Calculated properties

Calculations on an O atom (bonded to 1 In and 2 Ga; 3.15 Å from the defect) at an O vacancy (charge +2; the missing O was bonded to 2 In and 1 Ga; nearest metals In at 2.5 Å, Ga at 3.0 Å, In at 3.0 Å, Zn at 3.1 Å and In at 3.3 Å) in InGaZnO4 in a low-density amorphous state at 5.53 g/cm³ with r2SCAN (remark: not checked against measurements; a learned potential made the glass; without the cell's charged background, about 0.2 eV higher per unit of positive charge; with the core hole its sign may differ) yield an initial-state chemical shift of the O 1s binding energy from its mean in the defect-free film of -0.04 eV and a defect-induced initial-state shift in the O 1s binding energy of the same atom of -0.13 eV.